Simulation summary

We ran rev-vdW-DF2//r2SCAN+rVV10 on the etch step *OH + *OH → *O + H2O(g) (H2O forming from OH and a neighbouring OH; once the site has reacted with 2 HF) on clean rutile-type GeO2(110) (cell area 1.07 nm²) (remark: not checked against measurements; sensitive to the slab's thickness; the initial surface may have a lower form) and found that its reaction energy to separated products is 3.02 eV and its reaction energy, products adsorbed (before desorption) is 1.23 eV. When the reaction MoO* → Mo* + O* on Si-terminated Mo3Si(110) precovered with 14.8 Si per nm² (supercell area of 1.35 nm²) is calculated with optB88-vdW//rev-vdW-DF2 (remark: this method puts whole depositions too far uphill; the surface itself rearranges; an adsorbed state may be short-lived; the layer has a lower arrangement that the search missed), the reaction energy relative to isolated adsorbed species, without coadsorbate interactions is -0.85 eV. We ran rev-vdW-DF2 on the reaction Pt(MeCp)* + O* → Pt* + cyclo[C(CH3)(O)CHCHCHCH]* on Pt(111) (remark: this method puts whole depositions too far uphill) and found that its reaction energy relative to isolated adsorbed species, without coadsorbate interactions is 0.33 eV. We ran optB88-vdW//rev-vdW-DF2 on the reaction Si2H6* + F* → SiH3SiH2* + HF* on Ru(0001) precovered with 11.8 F per nm² (1.02 nm² cell) (remark: not checked against measurements; it may split as it lands; an adsorbed state may be short-lived) and found that its reaction energy relative to isolated adsorbed species, without coadsorbate interactions is -1.21 eV. When the reaction Si-N + HBr → Si-Br + H-N of one molecule with one Si-N bond in SiBCN (amorphous, 8 at% H, model formula Si28B24N54C8H10) (at one 1.77 Å bond picked for a low transition state and for a low product, with the attacked Si bonded to 3 N and 1 C, and the leaving N to 1 H, 1 B and 1 Si at angles of 108° and 146° to the bond) is calculated with r2SCAN+rVV10 (remark: this method missed its lab check on reaction energies; the glass is a bond-switching model; other bonds change too; this glass's gap and easiest reactions may be those of defects; the molecule splits at another bond first), the E(product) − E(empty glass) − E(free molecule) is -1.32 eV. We ran optB88-vdW//rev-vdW-DF2 on the CoCl2* → CoCl* + Cl* step on Si-terminated CoSi2(111) at a CH3 precoverage of 5.4 nm⁻² (supercell area of 1.12 nm²) (remark: this method puts whole depositions too far uphill; the surface itself rearranges; the layer rearranges into a lower form than its reference) and found that its reaction energy relative to isolated adsorbed species, without coadsorbate interactions is -0.47 eV. We ran r2SCAN+rVV10 on the reaction O-H* + O-SiF3* → (O)2SiF2* + HF (later ligand exchange; following O-H* + SiF4 → O-SiF3* + HF; the grafted Si is bonded to one O of the surface) on amorphous SiO2 with a surface OH concentration of 4.1 per nm² (1.45 nm² supercell) (remark: not checked against measurements; one patch of a glass that a learned potential made) and found that its reaction energy to the separated products is 0.81 eV, its energy change of reaction up to the adsorbed products is 0.38 eV and its desorption energy of the gas-phase product is 0.43 eV. We ran r2SCAN+rVV10//rev-vdW-DF2 on the reaction Ta(CH3O)5(NH3)* → Ta(CH3O)5* + NH3* on N-terminated ε-TaN(10-11) (remark: this method puts whole depositions too far uphill) and found that its reaction energy relative to isolated adsorbed species, without coadsorbate interactions is -1.34 eV.